Simulation summary

zincblende Ge0.5Si0.5, Cr dopant on a Si site (CrSi)
functional: DD-RSH-CAM
remark: this charge state isn't settled
nearest-neighbour Cr–Ge distance, charge state +1: 2.52 Å
displacement of Cr from the lattice site in charge state +1: 0.34 Å
nearest-neighbour Cr–Ge distance, charge state 0: 2.49 Å
displacement of Cr from the lattice site in charge state 0: 0.17 Å
nearest-neighbour Cr–Ge distance, charge state -1: 2.45 Å
displacement of Cr from the lattice site in charge state -1: 0.05 Å

the reaction cod* → cyclo[CH2CH2CHCHCH2CHCHCH]* + H* on Rh(111), cod: 1,5-cyclooctadiene
functional: harmonic transition-state theory on RPBE//rev-vdW-DF2
log10(k1/s⁻¹), forward step, T = 200 °C: 10.1
log10(k1/s⁻¹), forward step, T = 300 °C: 10.6
log10(k1/s⁻¹), forward step, T = 400 °C: 11.0
log10 of the site-normalized backward rate constant in s⁻¹ at unit coverages, 300 °C: 5.7
log10 of the reactive sticking coefficient at 300 °C: -8.4

amorphous oxide of Ga and Zn in the atomic ratio 5:1, Ga atom (with a share of the trapped electrons; neighbours O at 1.90, 1.92 and 1.99 Å; nearest metal Ga at 2.48 Å; 3.2 Å from the defect) at interstitial H (charge -1; as a hydroxyl; nearest metals Ga at 2.6 Å, Zn at 2.7 Å, Ga at 3.1 Å, Ga at 3.2 Å and Ga at 3.3 Å)
functional: DFT-r2SCAN
remark: not checked against measurements; a learned potential made the glass; metals trap two of the electrons, and in HSE06 such forms are almost never as stable as charge +1; includes a lasting rearrangement of the glass; without the cell's charged background, about 0.2 eV higher per unit of positive charge; with the core hole its sign may differ
initial-state chemical shift of the Ga 1s binding energy from its mean in the defect-free film: 0.12 eV
Ga 1s BE shift (initial state only, same atom, defective minus pristine): 0.55 eV

O vacancy with 2 added F atoms near the amorphous Al2O3/bixbyite In2O3(001) interface, 7.3 Å past interface 1 into the bixbyite In2O3
functional: DFT-HSE06
remark: one site in one model; not checked against measurements
passivation reaction energy with respect to F2 molecules, with the Fermi level at midgap of bixbyite In2O3 (negative = exothermic): -4.75 eV
passivation reaction energy (negative if exothermic) from 2 HF, releasing H2 (Fermi level at mid-gap of bixbyite In2O3): 1.06 eV

isolated slab with 8 metal-atom layers built from bulk antipolar Pbca ZrO2 in the (001) orientation, hkl relative to a 10.1 Å × 5.3 Å × 5.1 Å cell, unpassivated
functional: r2SCAN+rVV10
remark: not checked against measurements
surface stress f along the 5.26 Å cell axis (f > 0 for tension): 0.79 N/m
diagonal component of the surface stress tensor perpendicular to the 5.26 Å lattice vector (tension taken as positive): 1.08 N/m
absolute value of the shear surface stress τxy with x parallel to the 5.26 Å lattice vector: 0.00 N/m

unmodified copper (111), ordered monolayer of the carboxylic acid C3H6O2 (R-COOH → RCOO* + ½ H2, R = ethyl), surface density 5.21 molecules per nm², 2 in each cell
functional: rev-vdW-DF2
mean molecule–substrate bond count: 2 per molecule
mean bond length between adsorbate O and surface Cu: 2.00 Å

reaction TiI4(g) + 6 SiH2I2(g) → TiSi2(s) + 4 SiI4(g) + 6 H2(g), per TiI4 consumed
functional: rev-vdW-DF2
remark: this method missed its lab check, putting depositions too far uphill
ΔEel for the reaction: -0.24 eV
thermodynamic driving force as ΔG of reaction at 200 °C, each gas at 1 bar: -1.24 eV
thermodynamic driving force as ΔG of reaction at 300 °C, each gas at 1 bar: -1.41 eV
thermodynamic driving force as ΔG of reaction at 400 °C, each gas at 1 bar: -1.59 eV

unsupported (010) nanosheet comprising 6 cationic layers of orthorhombic Pca21-Hf0.5Zr0.5O2, polar axis c, Hf and Zr in alternate planes, in-plane lattice relaxed, with areas as cut, bare
functional: r2SCAN+rVV10
remark: the same calculation in HSE06 missed its lab check; the k-mesh can miss a band edge
ionisation energy from the bulk band edge (mean of both faces): 7.81 eV

bare Ru(0001) slab, reaction [C6H17N2Si]* + Ru(dmbd)(CO)3 → [C6H17N2Si]Ru(dmbd)(CO)2* + CO (Ru(dmbd)(CO)3 = tricarbonyl(2,3-dimethylbutadiene)ruthenium) at a full inhibitor layer of bis(dimethylamino)dimethylsilane (bound by SiMe2(NMe2)2 → SiC6H17N2* + ½ H2; 1.9 per nm²), cell footprint 1.57 nm²
functional: optB88-vdW//r2SCAN+rVV10
remark: not checked against measurements; an unconfirmed saddle
energy of the transition state with respect to the separated reactants: 0.86 eV
transition-state energy relative to the adsorbed state: 1.55 eV

dried a-SiO2 substrate with strained Si exposed at the surface and free OH at 1.4 groups/nm², full inhibitor layer of aniline (bound by aniline → C6H6N* + H*, opening a bond of the surface), grafting density 1.4 molecules/nm², 1.45 nm² simulation cell
functional: optB88-vdW//r2SCAN+rVV10
remark: r2SCAN+rVV10 missed its lab check on layers' densities and losses; one more molecule would fit; one patch of a glass that a learned potential made; sensitive to the site; the layer with a gap isn't in its best packing; the slab has a lower form
ΔE_rxn for re-adsorbing the most weakly bound molecule: -2.94 eV

interstitial Ru in amorphous HfO2, charge state q = +2, arithmetic mean over cells
functional: r2SCAN+rVV10 on r2SCAN geometries
remark: not checked against measurements; a learned potential made the glass; a lower path may be missing; a saddle is unconfirmed; an electronic state is unsure
barrier to diffuse 10 Å from its lowest-energy site: 3.48 eV

amorphous oxide of In and Zn in the atomic ratio 1:3, Zn atom (bonded to 4 O; 3.97 Å from the defect) at interstitial H (charge -1; as H on metal; nearest metals Zn at 1.7 Å, Zn at 1.7 Å, Zn at 2.9 Å, In at 2.9 Å and Zn at 3.1 Å)
functional: DFT-r2SCAN
remark: not checked against measurements; a learned potential made the glass; usually not the lowest form at this charge; without the cell's charged background, about 0.2 eV higher per unit of positive charge; with the core hole its sign may differ
initial-state chemical shift of the Zn 1s binding energy from its mean in the defect-free film: -0.03 eV
Zn 1s BE shift (initial state only, same atom, defective minus pristine): -0.40 eV